Calculations on SiB₂P₄ (space group I-4, no. 82) with r2SCAN+rVV10 yield a crystal density of 2.72 g/cc and a cohesive energy (E_coh) of 4.69 eV/atom.
With r2SCAN+DMFT at 600 K with a fixed double counting, we obtain for Zr₂Nb₂C₃ (space group C2/m, no. 12) a magnetic-ion PDOS normalized to the total DOS at the poorer DMFT gap edge (0 when the gap is absent or determined by a wide band) of 0.00 %.
With r2SCAN, we obtain for MgCo₂Be₈Si (space group R3m, no. 160) a theoretical bandgap of 0.34 eV.
With r2SCAN, we obtain for Cs₆MgSn₈ (space group Pa-3, no. 205) an average volume per atom of 52.3 Å3/atom.
Calculations on FeRuO4 (space group I41md) with HSE06 yield a theoretical direct band gap of 1.48 eV.
Calculations on BiSc₃O₆ (space group P2/c, no. 13) with r2SCAN+rVV10 yield a magnetization M of 0.00 μB/atom.
With HSE06, we obtain for Tl(NO3)3 (space group R-3c) an average volume per atom of 18.6 Å3/atom.
With r2SCAN+U, we obtain for K₂BaFe₆O₁₁ (space group P4bm, no. 100) a magnetization M of 0.00 μB/atom.
With r2SCAN, we obtain for BaSrGa2Se5 (space group Pbca) a magnetization M of 0.00 μB/atom.
Calculations on SnGe₂Sb (space group C2/m, no. 12) with r2SCAN+rVV10 yield a heat of formation of 0.03 eV/atom.
Calculations on the (001) face of Co₂Be (space group I4/mcm, no. 140) with PBEsol yield a surface formation energy of 3.06 J/m2.
Calculations on BiAuSc₂O₆ (space group Imma, no. 74) with r2SCAN+rVV10 yield a theoretical direct band gap of 2.18 eV.
Calculations on Li₂Ti₃Sb₂Te₂ (space group P-3m1, no. 164) with r2SCAN yield a modulus of elasticity in shear of 30 GPa and a modulus of elasticity of 76 GPa.
Calculations on NaHg₄SbTe₃ (space group P-43m, no. 215) with r2SCAN yield an average volume per atom of 33.2 Å3/atom.
With HSE06, we obtain for CsCuS (space group Cmcm) a theoretical bandgap of 2.62 eV.
Calculations on Fe(OH)Br (space group C2/m, no. 12) with r2SCAN+U+rVV10 yield a bulk elastic modulus of 41 GPa.